## a-Si2N2O (NH2: 1.7 nm⁻², OH: 3.4 nm⁻², NH: 3.4 nm⁻²), Si3H8 adsorbed, 1.18 nm² periodic slab, gas held at 10 Pa
transition-state theory on rev-vdW-DF2//r2SCAN+rVV10 results
remark: not checked against measurements; one patch of a glass that a learned potential made; the slab has a lower form
lg θeq for molecular adsorption at 250 °C, with no reactions considered: -9.0

## amorphous SiO2 with 4.1 OH per nm², dimethylbis(methylcyclopentadienyl)hafnium adsorbed on a full inhibitor layer of bis(dimethylamino)dimethylsilane (bound by SiMe2(NMe2)2 + H* → SiC4H12N* + C2H7N; 2.1 per nm²), 1.45 nm² cell, gas at 10 Pa
transition-state theory on HSE06-D3(BJ)//r2SCAN+rVV10 results
remark: not checked against measurements; one patch of a glass that a learned potential made; the slab has a lower form; with estimated vibrations
lg θeq for molecular adsorption at 250 °C, with no reactions considered: -6.1

## bare Mo(110), (diisopropylamino)silane adsorbed, 1.12 nm² cell, gas at 10 Pa
transition-state theory on optB88-vdW//r2SCAN+rVV10 results
remark: not checked against measurements
lg θeq for molecular adsorption at 250 °C, with no reactions considered: 0.0

## TiN(100) (clean surface), MoCl5 adsorbed on a full inhibitor layer of 1,2,4-triazole (bound by triazole → C2H2N3* + ½ H2; 5.6 per nm²), 1.78 nm² periodic slab, gas held at 10 Pa
transition-state theory on optB88-vdW//r2SCAN+rVV10 results
remark: not checked against measurements; its electronic state is in doubt; with estimated vibrations
lg θeq for molecular adsorption at 400 °C, with no reactions considered: -5.1

## OH-terminated amorphous Al2O3 (7.2 OH nm⁻²), tetrakis(dimethylamido)hafnium adsorbed on a full inhibitor layer of bis(dimethylamino)dimethylsilane (bound by SiMe2(NMe2)2 + H* → SiC4H12N* + C2H7N; 1.8 per nm²), less one molecule per cell,, 1.11 nm² periodic slab, gas held at 10 Pa
transition-state theory on r2SCAN+rVV10 results
remark: not checked against measurements; crowded by its periodic images; one patch of a glass that a learned potential made; the slab has a lower form; with estimated vibrations
lg θeq for molecular adsorption at 250 °C, with no reactions considered: -4.7

## OH-terminated amorphous HfO2 (6.7 OH nm⁻²), HfCl4 adsorbed on a full inhibitor layer of hexanethiol (bound by HexSH + OH* → C6H13S* + H2O; 4.2 per nm²), 1.19 nm² periodic slab, gas held at 10 Pa
transition-state theory on r2SCAN+rVV10 results
remark: not checked against measurements; one patch of a glass that a learned potential made; the adsorbed precursor has a lower state, perhaps behind a barrier; with estimated vibrations
lg θeq for molecular adsorption at 250 °C, with no reactions considered: -7.0

## bare W(110), MoO2Cl2 adsorbed on a full inhibitor layer of dichlorodimethylsilane (bound by SiMe2Cl2 → SiC2H6* + 2 Cl*; 2.0 per nm²), less one molecule per cell,, 1.48 nm² cell, gas at 10 Pa
transition-state theory on rev-vdW-DF2//r2SCAN+rVV10 results
remark: not checked against measurements; with estimated vibrations
lg θeq for molecular adsorption at 400 °C, with no reactions considered: 0.0

## amorphous Si3N4 with 4.3 NH2 and 4.3 NH per nm², bis(2,4-dimethylpentadienyl)ruthenium adsorbed on a full inhibitor layer of acetic acid (bound by AcOH + NH2* → C2H3O2* + NH3; 4.3 per nm²), less one molecule per cell,, 1.16 nm² cell, gas at 10 Pa
transition-state theory on rev-vdW-DF2//r2SCAN+rVV10 results
remark: not checked against measurements; one patch of a glass that a learned potential made; the slab has a lower form; with estimated vibrations
lg θeq for molecular adsorption at 250 °C, with no reactions considered: -9.1